Simulation summary

## Ni2Al3 (P-3m1), Bi migration by the vacancy mechanism, on Al's site, paired with a vacancy of Al
optB86b-vdW on r2SCAN geometries results
remark: the same calculation in r2SCAN missed its lab check; an upper bound
extrinsic diffusion activation energy (fixed vacancy concentration): 0.47 eV

## monoclinic HfO2 (P21/c), W on Hf's site next to Zr on Hf's site, charge 0, spin 1, about C1 symmetry, nucleus: Hf with 7 O at 2.05 to 2.24 Å, 3.42 Å from the atom with the most spin
DFT-HSE06 results
site spin magnetisation (Voronoi-cell integration): 0.004 electrons
atomic d spin population ρd (PAW sphere): 0.003 electrons

## MgO, magnesium-site gold (AuMg), charge +2, spin 1/2, about D4h symmetry, nucleus: Mg with 6 O at 2.05 to 2.18 Å, 3.04 Å from the atom with the most spin, mean of 8 alike
DD-PBE0 on HSE06 geometries results
²⁵Mg quadrupolar coupling constant CQ: 2.68 MHz
site spin magnetisation (Voronoi-cell integration): -0.003 electrons

## F-on-Se substitutional defect in unsupported monolayer 2H-WSe2 subjected to 2% equibiaxial compression
dielectric-dependent range-separated hybrid r2SCAN results
upper end of the range of stable charges: 1 e
minimum stable charge state: -1 e